We ran r2SCAN on the lead cadmium tin selenide Pb2Cd2SnSe5 in No. 166 and found that its lattice constant a is 4.215 Å, its lattice constant c is 51.40 Å, its density is 7.261 g/cm³, its mean distance to the nearest neighbour is 2.943 Å and its shortest distance between two atoms is 2.872 Å.
We ran PBEsol on Na2Ta2Se3Te in No. 8 and found that its lattice constant a is 6.155 Å, its lattice constant b is 3.555 Å, its lattice constant c is 15.32 Å, its density is 7.649 g/cm³, its mean distance to the nearest neighbour is 2.705 Å and its mean distance from Ta to its 6 nearest neighbours is 2.649 Å.
We ran r2SCAN on a Si-for-Al substitution in intermetallic HfRhPtAl in No. 119 (1 out of 8) and found that its lattice constant a is 4.114 Å, its lattice constant c is 7.424 Å, its mean distance from the doped site to its 12 nearest neighbours is 2.814 Å and its change in volume per atom is -0.204 %.
We ran r2SCAN on a Sb-for-W substitution in intermetallic WPt2 in No. 71 (1 out of 9) and found that its lattice constant a is 2.788 Å, its lattice constant b is 3.969 Å, its lattice constant c is 8.336 Å, its mean distance from the doped site to its 12 nearest neighbours is 2.835 Å and its change in volume per atom is 1.382 %.
When Ag2In2SeTe3 in C2 is calculated with r2SCAN, the lattice constant a is 14.06 Å, the lattice constant b is 6.451 Å and the lattice constant c is 6.409 Å.
We ran r2SCAN on intermetallic HfAgZn in No. 129 and found that its lattice constant a is 3.145 Å, its lattice constant c is 10.75 Å, its density is 10.98 g/cm³, its mean distance to the nearest neighbour is 2.762 Å and its shortest distance between two atoms is 2.681 Å.
When intermetallic Sc6InAl5 in No. 71 is calculated with r2SCAN, the lattice constant a is 4.795 Å, the lattice constant b is 6.873 Å and the lattice constant c is 14.39 Å.
When a vanadium-for-Hf substitution (site 5 of 5) in Hf5Se7Te3 in No. 156 (1 out of 15) is calculated with rVV10, the lattice constant a is 3.825 Å, the lattice constant c is 32.03 Å, the mean distance from the doped site to its 6 nearest neighbours is 2.711 Å and the change in volume per atom is -1.066 %.